Computed values

Task: estimate the r²SCAN result for tetragonal Zr4AgIn5 (space group P4/mmm).
Answer: shear modulus 45.5 GPa, Young's modulus 118 GPa, Poisson ratio 0.30, density 8.09 g/cm³, hydrostatic bulk modulus 96.9 GPa and universal anisotropy index 0.99

Task: estimate the r²SCAN result for tetragonal Mg7Sn (space group I4/mmm).
Answer: resistivity times mean free path along worst axis 12.4 ×10⁻¹⁶ Ω m²

Task: estimate the r2SCAN+U result for tetragonal Mn2PaO6 (space group I4/mmm).
Answer: states at the Fermi level 0.15 per eV per atom

Q: What does r²SCAN give for orthorhombic SrRu2Al10 (space group Cmcm)?
A: The field gradient Vzz (Sr) is -0.45 ×10²¹ V/m², the field gradient's asymmetry (Sr) is 0.03, the quadrupole coupling size (Sr) is 3.32 MHz, the highest NQR line (Sr) is 0.553 MHz, the field gradient Vzz (Ru) is 3.57 ×10²¹ V/m² and the field gradient's asymmetry (Ru) is 0.67.